With DFT-HSE06, we obtain for the (100) surface of Sn4GeTe5 (space group I4) (14.7 Å film) an electron affinity of 3.64 eV.
With r²SCAN+rVV10, we obtain for a (010)-oriented surface of PbN3Br (space group Pnma) (4.2 Å thick layer) an electron affinity of 3.18 eV.
With HISS+SOC, we obtain for a (11-20)-oriented surface of Cd2HgO3 (space group R-3m) (5.1 Å thick layer) an electron affinity of 3.73 eV.
Calculations on a (010) film of YAlO3 (about 11 Å thick (on the ordered crystal's own axes)) with optB86b-vdW yield an electron affinity of 2.68 eV.
With DFT-HSE06, we obtain for the (11-20) surface of SiSn (space group P63mc) (6.3 Å film, hydrogen-capped) an electron affinity of 2.83 eV.
With mBEEF, we obtain for a (110)-oriented surface of Pb3Se2Te (space group P2/m) (11.4 Å thick layer) an electron affinity of 4.21 eV.
With DFT-r2SCAN, we obtain for a (100)-oriented surface of MgPb4S4Se (space group Imm2) (4.1 Å thick layer) an electron affinity of 2.81 eV.
Calculations on a (11-20)-oriented surface of Sc2PAs (space group P63/mmc) (3.8 Å thick layer) with DFT-r2SCAN yield an electron affinity of 4.54 eV.
Calculations on a (100)-oriented surface of AgBiF4 (space group I41md) (11.5 Å thick layer) with DFT-r2SCAN yield an electron affinity of 3.52 eV.
Calculations on a nanosheet of ZrP2O6F2 (space group P-3m1) (2 monolayers) with DFT-PBEsol yield an electron affinity of 3.71 eV.
With r²SCAN+rVV10, we obtain for the (010) surface of Ga4Se3Te3 (space group Cm) (8.1 Å film) an electron affinity of 3.91 eV.
Calculations on a sheet of GaAlSeS (space group P3m1) (2 layers) with PBEsol+D3 (remark: doubtful) yield an electron affinity of 3.60 eV.
With r²SCAN+SOC, we obtain for a nanosheet of W2SeTe3 (space group Cm) (2 monolayers) (remark: doubtful) an electron affinity of 3.54 eV.
Calculations on the (110) surface of SrAuAs (space group I41md) (4.6 Å film) with DFT (LDA) yield an electron affinity of 3.72 eV.
Calculations on a (100)-oriented surface of In2PAs (space group Pmn21) (8.5 Å thick layer) with DFT-PBEsol yield an electron affinity of 4.01 eV.
With DFT (LDA), we obtain for a (100)-oriented surface of GeSc2Te4 (space group I-4m2) (8.7 Å thick layer) an electron affinity of 4.47 eV.
With vdW-DF-cx, we obtain for a nanosheet of Te2As2S (space group R-3m) (1 monolayer) an electron affinity of 4.08 eV.
Calculations on the (11-20) surface of KZnSb (space group P-6m2) (11.2 Å film) with DFT-HSE06 yield an electron affinity of 2.75 eV.
Calculations on the (100) surface of HgZnSeTe (space group Pmn21) (8.5 Å film) with DFT-HSE06 yield an electron affinity of 3.88 eV.
With DFT-r2SCAN, we obtain for a (100)-oriented surface of CdHg4Se3Te2 (space group Imm2) (6.7 Å thick layer) an electron affinity of 4.49 eV.
With DFT-r2SCAN, we obtain for a (110)-oriented surface of AgHS (space group Ama2) (10.8 Å thick layer) an electron affinity of 3.64 eV.
Calculations on a (010)-oriented surface of In3Ga2P5 (space group Imm2) (10.1 Å thick layer) with TASK yield an electron affinity of 3.23 eV.
With DFT-PBEsol, we obtain for a (010)-oriented surface of Cs2Tl3Cl5 (space group C2/m) (9.1 Å thick layer) an electron affinity of 1.42 eV.
With DFT-PBEsol, we obtain for a (010)-oriented surface of SnGe3Se3Te (space group Cm) (8.1 Å thick layer) an electron affinity of 4.10 eV.